Simulation summary

| Compound | Symmetry | System | Method | Remark | Result |
|---|---|---|---|---|---|
| NiSi (nickel monosilicide) | Pnma | V_Si–Br complex, Br with 6 Ni and 2 Si neighbors | r2SCAN | - | Br LVM energy (lowest of 3 modes, fixed host) 19 meV; second-lowest of the three local vibrational mode energies of Br (host atoms fixed) 21 meV; highest of the three localised-mode energies of bromine (frozen host) 23 meV |
| amorphous In-Ga-Zn oxide (In:Ga:Zn = 3:2:1) | - | mean spectrum of 8 random O atoms, defect-free, quenched sample 8, 1 eV broadening, energy scale calibrated to ZnO's measured peak | r2SCAN with half a core hole | such values missed their lab check; a learned potential made the glass | X-ray absorption onset E_onset at the O K edge (0.25 Mb criterion) 532.07 eV; centre of gravity of the oxygen K-edge X-ray absorption spectrum over 528–548 eV 538.94 eV; photon energy hν of the single maximum in the O K-edge photoabsorption cross-section 537.5 eV |
| oxidation of the Zn–S bond in the ZnS cluster model Zn(OH)(H2O)2-SH by Br2 in aqueous solution | - | stepwise oxidation mechanism, 3 additional explicit waters, etchant concentration 1 mol/L | ωB97M-V/SMD//B3LYP-D4 | this method missed its lab check; the vibrations don't confirm a saddle; includes the metal's uptake of water; the metal may hold too few waters | ΔE_el(TS3, Zn–Br formation) vs. separated reactants -221.2 kJ/mol |
| fluorinated m-ZrO2(-111) with 18.0 F/nm² | - | reaction ZrCl2* + F* + HCl(g) → ZrCl3* + HF(g) at a top Zr atom (originally bonded to 6 F; already out on the surface, 6.4 Å from its lattice site), after surface restructuring, in a cell of 1.33 nm² | ωB97M-V//r2SCAN+rVV10 | not checked against measurements; the surface has many rebuilt forms, and lower ones may exist; the surface is metastable, as it has a lower form | ligand uptake energy (negative = exothermic) 0.26 eV |
| surface-fluorinated α-Al2O3(0001), 15.3 F nm⁻² | - | ligand transfer F* + SiCl(CH3)3 → Cl* + SiF(CH3)3, which hands Cl to a top Al atom (originally bonded to 3 O and 3 F), 1.37 nm² slab cell | transition-state theory on r2SCAN+rVV10 | this method missed its lab check on barriers; a lower path may exist; a surface atom is also pulled from its site | log10 of the rate coefficient in s⁻¹ for crossing the activation barrier from the adsorbed state, 150 °C -19.6; log10 of the rate coefficient in s⁻¹ for crossing the activation barrier from the adsorbed state, 250 °C -13.2; log10 of the rate coefficient in s⁻¹ for crossing the activation barrier from the adsorbed state, 350 °C -8.9 |
| amorphous ternary oxide containing indium and gallium in a mole ratio of 1 to 2 | - | O vacancy holding one H (charge 0; as H on metal; the missing O was bonded to 1 In and 2 Ga; nearest metals Ga at 1.8 Å, In at 2.2 Å, Ga at 2.3 Å, Ga at 3.3 Å and Ga at 3.7 Å) | HSE06 | not checked against measurements; a learned potential made the glass | energy relative to the average of the two neighboring charge states (positive if this form is never stable) 1.24 eV |
| neutral loss of SiCl3 on electron ionization of gaseous Ga(SiCl3)Cl2 (products: GaCl2⁺ + SiCl3 + 2 e⁻) | - | - | CCSD(T)//ωB97X-D3(BJ) | not checked against measurements | minimum energy thermochemically required for the reaction at 0 K 11.04 eV |
| Rh (rhodium) | Fm-3m | freestanding 2.96 nm (110) film, 22-atomic-layer film with current flowing along [1-10] at 300 K | RPBE on rescaled r2SCAN geometries | not checked against measurements; functionals differ widely on its moments | ballistic electrical conductance per unit width with a rigid -0.2 eV shift of the Fermi level 61.8 G₀/nm; ballistic electrical conductance per unit width with a rigid -0.1 eV shift of the Fermi level 63.6 G₀/nm; ballistic electrical conductance per unit width with a rigid +0.1 eV shift of the Fermi level 67.7 G₀/nm; ballistic electrical conductance per unit width with a rigid +0.2 eV shift of the Fermi level 71.4 G₀/nm |